Calculated properties

The (001) surface plane of DyPd2Si2 (space group I4/mmm, #139) (terminated by half a layer of Si over Dy) was studied in DFT (r2SCAN), where its vacuum work function equals 4.31 eV. The (10-11) surface plane of ErNi4B (space group P6/mmm, #191) (terminated by half a layer of Er over Ni) was studied in DFT (r2SCAN), where its vacuum work function equals 3.85 eV. Within DFT (r2SCAN), the (111) surface plane of TbNi4Au (space group F-43m, #216) (terminated by 3 Ni over Tb) is found to have a vacuum work function of 4.77 eV. Measurements on LaS (phase not stated) find a work function of 4.15 eV (1700 K, thermionic emission). Within r2SCAN+rVV10, the (111) surface plane of NaCl-type LaS (terminated by half a layer of La over S) is found to have a vacuum work function of 2.86 eV. The (001) surface plane of NdScSb (space group I4/mmm, #139) (terminated by Nd over Sb) was studied in r2SCAN+rVV10, where its vacuum work function equals 2.57 eV. Within DFT (r2SCAN), the (001) surface plane of Y3Ag2Au (space group P4/mmm, #123) (terminated by Y over Au) is found to have a vacuum work function of 3.37 eV. Within DFT (r2SCAN), the (10-10) surface of hP12-WB2 (space group P63/mmc) (ending in 2 B over W2B3) is found to have a vacuum work function of 5.08 eV. Within DFT (r2SCAN), the (110) surface plane of YScAl4 (space group F-43m, #216) (terminated by YScAl2 over 2 Al) is found to have a vacuum work function of 3.35 eV. Within DFT (r2SCAN), the (001) surface plane of Sr4YIn5 (space group P4/mmm, #123) (terminated by half a layer of Sr over In) is found to have a vacuum work function of 2.09 eV. The (100) surface plane of BaMg2Sn2 (space group P4/nmm, #129) (terminated by BaMg2Sn2 over BaMg2Sn2) was studied in DFT (r2SCAN), where its vacuum work function equals 3.46 eV. Within DFT (r2SCAN), the (001) surface plane of DyAuAl (space group Pnma, #62) (terminated by Dy over Au) is found to have a vacuum work function of 3.33 eV. The (101) surface plane of V7Ge (space group I4/mmm, #139) (terminated by half a layer of Ge over V) was studied in DFT (r2SCAN), where its vacuum work function equals 4.36 eV. The (010) surface of Fe11Si (space group Cmmm) (ending in Fe3Si over 4 Fe) was studied in DFT (r2SCAN), where its vacuum work function equals 4.58 eV. Within DFT (r2SCAN), the (0001) surface plane of Zr3Cu4Si2 (space group P-62m, #189) (terminated by Cu3Si2 over Zr3Cu) is found to have a vacuum work function of 4.90 eV. The (10-11) surface of Sc4IrCu2Al (space group R-3m) (ending in half a plane of Al over Sc) was studied in DFT (r2SCAN), where its vacuum work function equals 3.46 eV. The (111) surface plane of MoZn6 (space group Fm-3m, #225) (terminated by 3 Zn over MoZn3) was studied in DFT (r2SCAN), where its vacuum work function equals 4.05 eV.